Calculated properties

Crystal & Case & Functional & Remark & Stable charge with the Fermi level at the VBM of GaN [e] & Stable charge with the Fermi level at the CBM of GaN [e] \\
\hline
N substituting for O near the SiO2/GaN interfaces on both polar faces & SiO2/GaN interface #2 (N-polar, (000-1)), 6.0 Å on the amorphous SiO2 side, bonded to 2 Si & r2SCAN & one site in one model; shallow levels aren't counted; includes a wider rearrangement of the stack; a more oxidized form may be more stable & 3 & -1 \\
V_N defect in the interface region of HfO2 on GaN(0001) & 1.5 Å into the GaN from interface 1 (Ga-face (0001) GaN against HfO2), site bonded to 4 Ga & HSE06 & one site in one model; shallow levels aren't counted; the defect moves or rebonds away from this site; includes a wider rearrangement of the stack & 3 & 1 \\